First-principles data

At the DFT-r2SCAN level, CrReRuP (I-4) shows a bulk elastic modulus of 234 GPa.
According to DFT-r2SCAN, NiZnGe (I4/mmm) has a bulk elastic modulus of 121 GPa.